Calculated properties

Crystal; Case; Functional; Remark; Apparent activation energy relative to the separated reactants [eV]; Activation barrier relative to the adsorbed state [eV]; Energy change of reaction from isolated reactants to adsorbed products [eV]; ΔEr for non-interacting reactants going to non-interacting products [eV]
amorphous HfO2 with 6.7 OH per nm²; "reaction O-[C3H9Si]* + GaMe3 → O-GaMe2* + [C3H9Si]Me (GaMe3 = trimethylgallium) at a full inhibitor layer of (dimethylamino)trimethylsilane (bound by SiMe3(NMe2) + H* → SiC3H9* + C2H7N; 2.5 per nm²), 1.19 nm² cell"; HSE06-D3(BJ)//r²SCAN+rVV10; "not checked against measurements; one patch of a glass that a learned potential made"; 1.73; 2.60; -0.38; 0.23